Simulation summary

r2SCAN+rVV10 run on isolated W adatom on Rh(111) covered with 0.25 ML of O (remark: this method missed its lab check on metal adatoms; the adatom is metastable, as it's lower once it enters or rearranges the surface; the slab's magnetism may be an artefact; the added element's arrangement is assumed) finished: adsorption energy relative to the free atom (negative = bound) = -5.078 eV